DFT results

Within DFT-r2SCAN, the (0001) surface of MoRu3 (P63/mmc) (6.5 Å film) is found to have an electronic DOS in a window of about ±0.2 eV centered on the Fermi energy of 1.009 states/eV per atom.
Mg3Li2Au (P-3m1, trigonal) was studied in DFT-PBE, where its electronic DOS in a window of about ±0.2 eV centered on the Fermi energy equals 0.337 states/eV per atom.
Within DFT-PBE, NaMnH4 (Cmmm, orthorhombic) is found to have an electronic DOS in a window of about ±0.2 eV centered on the Fermi energy of 0.200 states/eV per atom, a DOS spin polarization near E_F of -68.76 % and a maximum spin magnetic moment on a single atom of 2.808 μ_B.
The (110) surface of CuCoAl2 (P4/mmm) (8.0 Å film) was studied in DFT-PBE, where its electronic DOS in a window of about ±0.2 eV centered on the Fermi energy equals 0.538 states/eV per atom.